First-principles data

InGaZnO4 in the amorphous state, O atom (bonded to 1 In and 2 Ga; 3.51 Å from the defect) at interstitial H (charge -1; as a hydroxyl; nearest metals Ga at 2.6 Å, Zn at 2.6 Å, Zn at 2.7 Å, In at 3.0 Å and Ga at 3.2 Å) by HSE06 on r²SCAN geometries (remark: such values missed their lab check; a learned potential made the glass; it may ionize in a larger cell; metals trap two of the electrons, and in HSE06 such forms are almost never as stable as charge +1; includes a lasting rearrangement of the glass) → quadrupole coupling C_Q of ¹⁷O 5.24 MHz